| compound | symmetry | case | theory | result |
|---|---|---|---|---|
| Ba2OS | P4/nmm | - | rev-vdW-DF2 | total magnetic moment per atom 0.00 Bohr magnetons per atom |
| Sr2GaSi3 | P-6m2 | - | r2SCAN meta-GGA | total magnetic moment per atom 0.00 Bohr magnetons per atom |
| Pb(SCN)Cl | P-1 | gap: HSE06, wavelength: 589, thickness: 500 | PBE with spin-orbit coupling, by independent particles and with the shift to HSE06's gap, at long wavelengths | n(0) (IPA, with SOC) 2.28; long-wavelength birefringence in the independent-particle approximation with spin-orbit coupling 0.622 |
| RbCaSb | P4/nmm | - | DD-r2SCANH with spin-orbit coupling | calculated energy band gap 2.83 eV |
| Sr2Mg3Al | R-3m | - | r2SCAN, for the best-conducting or the mean polarisation | lowest plasmon energy for the electric field along the most conductive direction or averaged over directions 10.31 eV |
| Th2SiN4 | Fddd | - | r2SCAN meta-GGA | static dielectric constant ε_0 28.9 |
| TlSrPS4 | P21/m | - | r2SCAN+rVV10 | total magnetic moment per atom 0.00 Bohr magnetons per atom |
| BiSBr | Pnma | - | rev-vdW-DF2 | total magnetic moment per atom 0.00 Bohr magnetons per atom |
| MgAg5 | P-3m1 | - | DFT (PBE) | volumetric mass density 8.58 g/cc; energy above the convex hull of competing phases 77 meV/atom; E_coh per atom 2.39 eV atom⁻¹; density of states at the Fermi level 0.28 per eV per atom |
| Hg6(PF6)Te4F3 | I4/m | gap: HSE06, wavelength: 589, thickness: 500 | r2SCAN with spin-orbit coupling, by independent particles and with the shift to HSE06's gap | spread in the absorption edge across light polarizations with SOC 0.27 eV; linear absorption coefficient at a wavelength of 589 nm including spin-orbit effects 0.00 per μm; maximum theoretical photovoltaic efficiency of a 500 nm thick absorber layer including spin-orbit coupling 2.1 %; ion-clamped dielectric constant (independent-particle approximation, SOC included) 5.03; Abbe number including spin–orbit coupling 9.6 |
| ZnAl2GeO6 | R3 | - | r2SCAN meta-GGA | calculated energy band gap 4.43 eV |
| NaLi2Bi | Fm-3m | - | r2SCAN+rVV10 | total magnetic moment per atom 0.00 Bohr magnetons per atom |